DFT results

| Crystal | Space group | Case | Theory | Remark | Result |
|---|---|---|---|---|---|
| tetragonal Al2PtRu3Ti2 | #119 | - | AM05 | - | average volume per atom 13.7 Å³ per atom |
| tetragonal Ni2ZrZn | #123 | lattice fixed to that of MgZrNi2 | HSE06 hybrid DFT | without LO-TO splitting | top zone-centre optical mode 183 1/cm |
| YScO3 | P63/mmc | - | r2SCAN+D3(BJ) | - | formation energy -3.89 eV per atom |
| cubic CoAgP | #216 | - | r2SCAN+rVV10 | - | calculated energy band gap 0.00 eV |